First-principles data

rev-vdW-DF2 predicts that the transition state of nitrogen in-diffusion at the (111) surface of rhodium (the most weakly bound atom of an adsorbed layer of 5.3 N atoms/nm² (3 per cell), with the others left on the surface, between its most stable site up to 2.15 Å deep and that 2.15 to 4.3 Å deep) has a maximum displacement of a substrate atom due to all N atoms in the supercell of 0.26 Å and an energy cost of the host-lattice distortion caused by all N atoms in the cell together of 1.88 eV.